Within DFT (PBEsol), LaAs2O4I (P4/mmm) (remark: without LO-TO splitting) is found to have a highest optical phonon frequency at Γ of 515 cm^-1.
Within SG4, CsKSe (P42/mmc) (remark: without LO-TO splitting) is found to have a highest optical phonon frequency at Γ of 116 cm^-1.
NaAuS2 (Pmmm) was studied in DFT (PBEsol) (remark: without LO-TO splitting), where its highest optical phonon frequency at Γ equals 332 cm^-1.
monoclinic ordered Zr$_{0.5}$Ti$_{0.5}$Se$_{2}$ (P2/m, No. 10) was studied in HSE06+D3(BJ) (remark: without LO-TO splitting), where its highest optical phonon frequency at Γ equals 309 cm^-1.